Within PBEsol on r²SCAN+rVV10 geometries, perovskite SrZrO3 with 1 Zn for Zr and 2 Ta for Zr in 8 formula units (lowest arrangement found, stress-free, space group P-1, pseudocubic axes a ≤ b ≤ c) (remark: not checked against measurements) is found to have a mean Born effective charge Z*aa of Ta of 7.09 e, an average Born effective charge of Ta along the b axis of 6.71 e, a Born effective charge along c averaged over all Ta ions of 6.69 e, a mean Born effective charge Z*aa of Zr of 5.92 e, an average Born effective charge of Zr along the b axis of 6.00 e and a Born effective charge along c averaged over all Zr ions of 5.99 e.